r²SCAN run on Cu (Fm-3m), cleavage through a sheet of Pt on Cu sites in the (111) plane, 4.52 Pt per nm² or 1 per 4 primitive cells of the plane, neutral cell, cut between atomic planes 2.06 Å apart, with Pt in the crystal before cleaving finished: QTAIM atomic charge q(Pt) = -0.73 e, closest Pt-Cu contact = 2.527 angstrom, length increase ΔL perpendicular to the sheet = 0.12 angstrom
r²SCAN run on NiAl (Pm-3m), Pt on Ni's site at the antiphase boundary on (110), with a shift of 1/2[1-11], after sliding sideways from the ideal structure finished: platinum Bader net charge at the nearest site to the fault plane = -2.90 e, nearest-neighbour distance of Pt at the site closest to the fault plane = 2.536 angstrom, Q_Bader(Pt), far from the fault = -3.06 e, dNN(Pt) far from the fault = 2.553 angstrom, defect relaxation volume away from the fault, in the bulk-like region = 6.0 Å3
r²SCAN+rVV10 run on one Pt atom on free-standing monolayer 1H-MoSe2 with one Se vacancy in the upper face, where it lands from below finished: electrons lost by Pt according to Bader charge analysis = -0.13 e, Hirshfeld magnetic moment of Pt = 0.00 μ_B, total spin moment M_tot = 0 μ_B, shortest platinum–selenium distance = 2.37 angstrom, shortest platinum–molybdenum distance = 2.73 angstrom
r²SCAN on r²SCAN+rVV10 geometries run on bare RuAl(110) surface, Pt atom (bonded to 3 C, and to 2 Al and 2 Ru of the surface) of intact adsorbed Pt(MeCp)Me3, θ = 1.00 nm⁻² (remark: partly dissociated, with a bond stretched by over 18%; at best metastable, as a reacted form is lower) finished: net Bader charge of the platinum atom in the ground state = -0.31 e, Bader charge of Pt with the core hole (hole charge included) = -0.22 e, Bader electrons gained by the adsorbate upon core-hole creation (overestimates the charge transfer) = 0.80
r²SCAN run on Si2Ti (Fddd, orthorhombic), Pt_Ti at the (001) stacking fault, displacement vector 1/4[110], lattice parameters b < a < c finished: platinum Bader net charge at the nearest site to the fault plane = -1.16 e, nearest-neighbour distance of Pt at the site closest to the fault plane = 2.593 angstrom, Q_Bader(Pt), far from the fault = -1.16 e, dNN(Pt) far from the fault = 2.575 angstrom, defect relaxation volume away from the fault, in the bulk-like region = -1.2 Å3
r²SCAN run on amorphous HfO2 between Pt(111) electrodes, Pt atom (bonded to 9 Pt at 2.67 to 2.92 Å and 1 Hf at 3.44 Å; in the electrode's outer plane) in a stack (remark: one small model of the interface; the stack has a lower, rebuilt form) finished: ground-state net Bader charge on the platinum atom = -0.13 e